DFT results

[hybrid DFT (HSE06)] orthorhombic K2TaNbO6 [Imm2, no. 44]: mixing energy relative to KNbO3 and KTaO3 in the Amm2 structure = 3.706 meV atom⁻¹